DFT-PBE gives rhombohedral Li<sub>2</sub>Cu (space group R3m, rhombohedral) an average Fermi velocity of 8.291 10⁵ m/s.

HSE06@PBE gives triclinic Be<sub>10</sub>ZnCdO<sub>12</sub> (space group P1, triclinic) a theoretical minimum vertical band gap of 5.014 eV.

EAM (force field) predicts that tetragonal TiMo<sub>3</sub>Co<sub>8</sub> (space group P-4m2, tetragonal) ((001) biaxial strain, ε = +2%) has a cell volume per atom of 13.3 A^3/atom.

SevenNet-0 (machine-learned potential) gives tetragonal Ba<sub>3</sub>Zr<sub>2</sub>NbO<sub>9</sub> (space group P4/mmm, tetragonal) (remark: without LO-TO splitting) a highest Γ-point phonon frequency of 606 cm^-1.

Experiment gives BiFeO3 (perovskite) a saturation moment per atom of 0.01 μB (in a saturating field, 5 K, weak ferromagnetism of canted antiferromagnet, epitaxial film, SQUID magnetometry). DFT-PBE gives α-BFO (4.5 GPa) a net spin moment of 0.00 μB per atom.

PET-OMat-S (machine-learned potential) predicts that monoclinic GeSi<sub>2</sub> (space group Cm, monoclinic) has a cell volume per atom of 21.4 A^3/atom.

DFT-PBEsol predicts that cubic V<sub>3</sub>O<sub>4</sub> (space group Fd-3m, cubic) ((001) biaxial strain, ε = +1.2%) has an electronic density of states near the Fermi level (within about 0.4 eV) of 0.851 states/eV per atom, a spin polarization ratio near the Fermi energy of 60.12 %, a largest atomic spin magnetic moment of 2.024 μB, a total energy per atom referenced to zero strain of 2.065 meV per atom and a mean in-plane stress (negative in compression) of -0.003 GPa.

MS2 predicts that hexagonal ordered Si<sub>0.5</sub>Sn<sub>0.5</sub> (space group P6<sub>3</sub>mc, hexagonal) (remark: doubtful: it includes the strain energy of another functional's geometry) has an E<sub>form</sub> of 0.20 eV per atom.

GW (G₀W₀@PBEsol) gives trigonal PbSiC<sub>2</sub> (space group P3m1, trigonal) ((0001) biaxial strain, ε = -1%) a theoretical E<sub>g</sub> of 1.11 eV.

DFT-PBEsol gives a nanosheet of ordered In<sub>0.5</sub>Ga<sub>0.5</sub>Se (remark: doubtful) an ionization potential of 5.89 eV.

DFT-PBE predicts that HfMoC2 (space group P4/mmm) has an electronic density of states near the Fermi level (within about 0.2 eV) of 0.397 states/eV per atom and an average Fermi velocity of 6.711 10⁵ m/s.

DFT-r2SCAN gives hexagonal ScCd<sub>2</sub> (space group P6/mmm, hexagonal) (3 GPa) (remark: doubtful) a c lattice constant of 3.159 Å.